Simulation summary

crystal  space group  case  functional  remark  result
monoclinic hafnia  -  (W_Hf–Si_Hf) defect complex, total spin moment of 0 μB in the +2 charge state and 1 μB in the +1 charge state  HISS + one-dimensional multiphonon theory with HSE06 coupling  other routes probably dominate; such values missed their lab check badly, and real capture can be far faster  direct multiphonon capture cross-section at 300 K (electron capture at charge +2) 1.6e-21 cm²
HZO  P-1  K_Hf, ordered alloy  DD-RSH-CAM  a charge may not be stable  transition level above valence band (+1/0) 2.00 eV; transition level below conduction band (+1/0) 4.53 eV; transition level above valence band (0/-1) 2.02 eV; transition level below conduction band (0/-1) 4.50 eV
AlGaSb2  P-4m2  Cd_Al, chemically ordered alloy, elemental reservoirs (Δμi = 0 for all species)  rev-vdW-DF2 with HSE06 band edges  not checked against measurements  formation energy with Fermi level in mid gap 0.71 eV; most stable charge with Fermi level in mid gap -1 e
gas-phase protolysis Ru(Me-amd)2(CO)2 + HI → Ru(Me-amd)I(CO)2 + HMe-amd  -  HMe-amd: N,N'-dimethylacetamidine, Me-amd: N,N'-dimethylacetamidinate  transition-state theory with Eckart tunneling on r2SCAN-D4//ωB97X-D3(BJ)  the same calculation in ωB97M-V missed its lab check on rates; overstated, as the saddle lies below the reactants; the pair may be trapped as a complex  log10 of the rate constant in cm³ molecule⁻¹ s⁻¹ (100 °C, high-pressure limit) -9.7; log10 of the rate constant in cm³ molecule⁻¹ s⁻¹ (200 °C, high-pressure limit) -10.1; log10 of the rate constant in cm³ molecule⁻¹ s⁻¹ (300 °C, high-pressure limit) -10.7; log10 of the rate constant in cm³ molecule⁻¹ s⁻¹ (400 °C, high-pressure limit) -11.2
N on O's site with added H near the interface of amorphous SiO2 on amorphous InGaZnO4 (model 2)  -  3.5 angstroms inside the InGaZnO4 (amorphous) from interface 2  HSE06 hybrid DFT  one site in one model; not checked against measurements  binding energy (positive if bound) relative to a free H atom (charge 0 before and after) 4.55 eV; binding energy (positive if bound) relative to a free H atom (Fermi level at the CBM of amorphous InGaZnO4) 3.45 eV
reaction in which H3PO4 cleaves the B–O bond of the borosilicate glass model fragment B(OH)2-OSi(OH)3 in an aqueous medium  -  6 extra explicit H2O, [etchant] = 1 M, associative pathway  B3LYP-D4/C-PCM  this method missed its lab check  Gibbs energy rise at 25 °C (between the two points that set ωB97M-V's barrier) 45.1 kJ/mol
m-zirconium dioxide  -  (Si_Zr–Si_Zr) defect complex, charge -1, spin 1/2, about C1 symmetry, nucleus: Zr with 7 O at 2.08 to 2.46 Å, with the most spin  PBEsol on HSE06 geometries  hardly checked against measurements for such a metal; this charge is never the stable one; much of the isotropic part may be the PAW potential's error; the isotropic part is numerically unsure by about 3 MHz; the orbital term is left out, and may be large; the isotropic part lacks core polarization  isotropic ⁹¹Zr hyperfine coupling a 35.5 MHz
BBrI2 + HI → BI3 + HBr (gas-phase protonolysis)  -  -  ωB97M-V//ωB97X-D3(BJ)  -  Eckart tunneling factor at the highest transition state (100 °C) 1.7; Eckart tunneling factor at the highest transition state (200 °C) 1.4; Eckart tunneling factor at the highest transition state (300 °C) 1.3; Eckart tunneling factor at the highest transition state (400 °C) 1.2
amorphous Al2O3 on amorphous InGaZn4O7  -  O atom (bonded to 3 Al at 1.72 to 1.88 Å and 1 Zn at 2.08 Å; 2.4 Å from the defect's centre; 2.0 Å into the amorphous Al2O3 from the interface) at an O vacancy (charge +2; 0.1 Å into the amorphous Al2O3 from the interface) in a stack  r2SCAN ΔSCF on HSE06 geometries  atoms' shifts narrowly missed their lab check; one small model of the interface; includes a wider rearrangement of the stack  core-level O 1s binding-energy shift (relative to the mean line inside the amorphous Al2O3 without the defect) 0.82 eV
cyclo[C(CH2CH)CHCHCHCH](ads) + O(ads) → cyclo[C(CH2C)CHCHCHCH](ads) + OH(ads) on Ir(100)  -  -  rev-vdW-DF2  not checked against measurements  reaction energy (each species adsorbed separately) -0.17 eV
aqueous [Hf(C6H12NO3)(OH)(H2O)2]  -  capped octahedral, singlet, ligand bound by 3 alcohol O and 1 amine N; ligand, in any protonation state: triethanolamine  B3LYP-D4/C-PCM with no outer waters  -  O-H bond length of the most positive H 0.971 Å; zero-point energy 652.0 kJ/mol; coordination number of Hf 7
monoclinic (P21/c) ZrO2 with Sc on 12.5% of the cation sites and Mo on 6.25% of the cation sites  -  stress-free, one quasi-random Zr26Sc4Mo2O64 cell  r2SCAN meta-GGA  not checked against measurements  calculated band gap (counting any defect levels) 2.05 eV
chlorinated rutile TiO2(110), with 2.6 terminal Cl and 2.6 bridging Cl per nm²  -  O atom (bonded to H and C; donating an H bond to O) of intact adsorbed HCOOH, surface coverage 0.87 nm⁻²  HSE06 ΔSCF on r2SCAN+rVV10 geometries  its lab check passed, but had no case like this  core-level O 1s binding energy (from the vacuum level of the adsorbate-free surface, calibrated to one measured line) 539.89 eV; core-level O 1s binding-energy shift (relative to the substrate's own line) 3.22 eV
diamond-cubic germanium  Fd-3m  Na_Ge, charge state -3, Na relaxed off-center, resembling an interstitial–vacancy pair  DFT (PBEsol)  from a small supercell, whose images affect the defect strongly  distance from Na to Ge (the nearest Ge among the neighbors of Na and of its starting site) 2.76 Å; distance from Na to Ge (the 2nd nearest Ge among the neighbors of Na and of its starting site) 2.77 Å; distance from Na to Ge (the 3rd to 4th nearest Ge among the neighbors of Na and of its starting site) 2.79 Å; distance from Na to Ge (the 5th to 6th nearest Ge among the neighbors of Na and of its starting site) 3.16 Å; distance from Na to Ge (the 7th nearest Ge among the neighbors of Na and of its starting site) 3.18 Å
near-interfacial oxygen vacancy in the Al2O3/Al0.25Ga0.75N(0001) system  -  Al0.25Ga0.75N(0001)/a-Al2O3, Ga face, interface 1, 3.1 Å into a-Al2O3, site coordinated by 3 Al  HSE06 hybrid DFT  one site in one model; a metastable level; not converged with the cell's size; a lower structure may be missing; this method missed its lab check; includes rebonding  vertical level above valence band of Al0.25Ga0.75N (charge +1 to +2) 0.69 eV; relaxation energy after the vertical transition (charge +1 to +2) 2.70 eV; mass-weighted displacement ΔQ between the charge states (+2/+1) 13.3 amu^½ Å
zinc-blende AlAs  F-43m  Cu on Al's site, in its lowest form at each charge  HSE06 hybrid DFT  not checked against measurements  lowest principal value of the elastic dipole (positive if it expands the crystal) (charge -1, Fermi level at the valence band top) -4.5 eV; middle principal value of the elastic dipole (positive if it expands the crystal) (charge -1, Fermi level at the valence band top) 0.3 eV; highest principal value of the elastic dipole (positive if it expands the crystal) (charge -1, Fermi level at the valence band top) 0.3 eV